At the r2SCAN+D3(BJ) level, a Ta substitutional on W (site 2 of 3) in W3ReS2Se6 (Pm) (1 in 6) shows an average DOS within approximately ±0.4 eV of the Fermi level of 0.265 states/eV per atom.

According to HISS, an ordered PbSe0.8Te0.2(0 0 1) slab (I4/mmm) (15.4 Å film) has a computed electronic band gap of 0.8 eV.

According to HSE06 hybrid DFT, Ti5Pt5Ge3Si2 (Cm) has a computed largest energy gap near the Fermi level of 1.656 eV and a computed electronic gap between occupied and empty levels of 1.656 eV.

According to r2SCAN meta-GGA, an YNi4Ga2Al(11-20) slab (R-3m) (8.0 Å film) has an average DOS within approximately ±0.2 eV of the Fermi level of 0.587 states/eV per atom.

At the rev-vdW-DF2 level, TaW2Mo3 (P4/mmm) shows an average DOS within approximately ±0.4 eV of the Fermi level of 0.499 states/eV per atom.

According to HSE06 hybrid DFT, an I substitutional on Te in Nb3AsTe3 (P63/m) (1 in 18) has a ΔE_sub of 0.6 eV.

At the r2SCAN meta-GGA level, a neutral missing Ru atom in LaYRu4 (F-43m) (24-atom cell) shows an average DOS within approximately ±0.4 eV of the Fermi level of 1.158 states/eV per atom.

According to HISS, the (11-20) surface of ScAuIn (P-6m2) (9.3 Å film) has an average DOS within approximately ±0.2 eV of the Fermi level of 0.611 states/eV per atom.